Computed values

formula; symmetry; case; method; remark; result
BaTi₅O₁₁; P2₁/c; -; r²SCAN; -; "electronic permittivity 5.41; ionic permittivity 43.9; refractive index 2.33; birefringence 0.071; reflectance below the gap 0.159; electronic polarisability 28.6 Å³ per formula unit"
Rb₂MgH₄; Pnma; -; r²SCAN; -; "highest mode slope 40.1 cm-1/GPa; highest mode Gruneisen parameter 0.39; least Gruneisen parameter of modes from 50 cm-1 0.09; bulk modulus 14 GPa"
Gd2TiO5; Pnma; -; r²SCAN; without LO-TO splitting; highest zone-center phonon 797 cm-1
Sr₃AlSb₃; Cmce; hole transport; r²SCAN with spin–orbit coupling; The undoped crystal's own electrons and holes change the coefficient by 10 μV/K or more up to 10¹⁹ per cm³ at 900 K, and the second set's often at heavier doping and lower temperature too. Those values hang on the gap, and on giving electrons and holes the same relaxation time. r2SCAN usually makes a gap too narrow. HSE06 gives these bands a gap of 0.83 eV; "Seebeck coefficient at 300 K (doping 1e+18 per cm³) 467 μV/K; Seebeck coefficient at 300 K (doping 1e+19 per cm³) 275 μV/K; Seebeck coefficient at 300 K (doping 1e+20 per cm³) 113 μV/K; Seebeck coefficient at 300 K (doping 1e+21 per cm³) 24 μV/K"
Ag₃InGa₂Se₆; I4̄; -; r²SCAN+rVV10; -; formation energy -0.51 eV/atom
α-BaCaAlF₇; -; -; r²SCAN; -; calculated least direct gap 8.19 eV
InGa₂AlS₆; C2/c; electron transport; r²SCAN with spin–orbit coupling; -; "Seebeck coefficient at 600 K (doping 1e+18 per cm³) -497 μV/K; Seebeck coefficient at 600 K (doping 1e+19 per cm³) -309 μV/K; Seebeck coefficient at 600 K (doping 1e+20 per cm³) -161 μV/K; Seebeck coefficient at 600 K (doping 1e+21 per cm³) -60 μV/K"
CaZnO₂; Pnma; -; r²SCAN; -; "vibrational free energy (50 K) 54 meV/atom; vibrational free energy (100 K) 53 meV/atom; vibrational free energy (200 K) 43 meV/atom; vibrational free energy (298 K) 24 meV/atom; vibrational free energy (600 K) -72 meV/atom; vibrational free energy (1000 K) -256 meV/atom"
Cu₇Ag; P4/mmm; -; r²SCAN; -; "electron phonon coupling lambda 0.15; three lowest branches share of lambda 23 %; superconducting temperature 0.00 K; superconducting temperature anisotropic 0.00 K; Sommerfeld coefficient with phonon enhancement 6.1 mJ/(K² mol of formula units); states of both spins at Fermi level 0.28 per eV per atom"
Cu2HgSiSe4; Pmn21; -; r²SCAN with spin–orbit coupling; The undoped crystal's own electrons and holes change the coefficient by 10 μV/K or more up to 10¹⁹ per cm³ at 600 K and up to 10²⁰ at 900 K, and the second set's often at heavier doping and lower temperature too. Those values, of which some even have their sign reversed, hang on the gap, and on giving electrons and holes the same relaxation time. r2SCAN usually makes a gap too narrow. HSE06 gives these bands a gap of 1.01 eV; "undoped Seebeck coefficient (300 K) -391 μV/K; undoped Seebeck coefficient (600 K) -205 μV/K; undoped Seebeck coefficient (900 K) -148 μV/K"
Ca₂LaTaN₄; Pmn2₁; at 600 kelvin; r²SCAN; -; "cubic forces at classical thermal displacements percent of harmonic 21; four phonon percent of heat carrying phonons scattering 7; tunnelling percent of conductivity 7"
Sr₂YAg₅S₆; C2/m; -; r²SCAN; without LO-TO splitting; highest zone-center phonon 334 cm-1
Ba₃Al₂N₄; C2/c; at 600 kelvin; r²SCAN; -; "lattice thermal conductivity 1.4 W/(m K); isotopically pure lattice thermal conductivity 1.4 W/(m K); lattice thermal conductivity in 100 nm grains 1.3 W/(m K); lattice thermal diffusivity 0.62 mm²/s; isochoric heat capacity 2.23 MJ/(m³ K); heat capacity weighted anharmonic linewidth percent of frequency 5.6"
TbNi2Si2; I4/mmm; -; r²SCAN; -; "resistivity at 300 K (a) 22 μΩ cm; resistivity at 300 K (c) 12 μΩ cm"
CsBrF6; R-3; electrons; r²SCAN with spin–orbit coupling; The electrons are so heavy that they may hop rather than move in bands, which the calculation assumes; "highest power factor over relaxation time (300 K) 7.7 ×10¹⁰ W/(m K² s); highest power factor over relaxation time (600 K) 5.3 ×10¹⁰ W/(m K² s); highest power factor over relaxation time (900 K) 3.9 ×10¹⁰ W/(m K² s)"
K₄Ru₂OCl₁₀; I4/mmm; -; r²SCAN+rVV10; -; "highest mode slope 9.3 cm-1/GPa; highest mode Gruneisen parameter 0.20; least Gruneisen parameter of modes from 50 cm-1 0.0; bulk modulus 21 GPa"
Cu₈Fe₂O₅(PO₄)₄; C2; -; r²SCAN+U and HSE06; -; highest polar longitudinal frequency 1139 cm-1
Li₂SnSe₃; Cc; -; r²SCAN+rVV10 and r²SCAN; -; "largest shear thickness coupling k2 2.6 %; largest clamped film e31f 0.22 C/m²; largest harvesting figure 0.77 GPa"
InAsF₆; R3̄; -; r²SCAN; -; "nearest neighbours (As–F) 1.74 Å; nearest neighbours (In–F) 2.96 Å"
NaSr₃Be₃(BO₃)₃F₄; R3m; at 300 kelvin; r²SCAN; -; "lattice thermal conductivity within one 100 nm grain (a) 1.4 W/(m K); lattice thermal conductivity within one 100 nm grain (b) 1.4 W/(m K); lattice thermal conductivity within one 100 nm grain (c) 1.3 W/(m K)"
La₃MoO₇; Cmcm; -; r²SCAN+U; -; calculated least direct gap 1.18 eV
olivine LiMgPO₄; -; -; r²SCAN; -; "electron Frohlich coupling 2.39; electron polaron binding 196 meV; electron polaron mass 0.83 m_e; hole Frohlich coupling 5.89; mean longitudinal polar phonon 79 meV"
RuIrO4; Cmmm; -; r²SCAN; -; "nearest neighbours (Ru–O) 1.95 Å; nearest neighbours (Ir–O) 1.96 Å"
Ag₃Hg₂In₃Te₈; P4̄; -; r²SCAN+rVV10; -; "mean on site force constant (Ag) 52 N/m; mean on site force constant (Hg) 61 N/m; mean on site force constant (In) 111 N/m; mean on site force constant (Te) 107 N/m"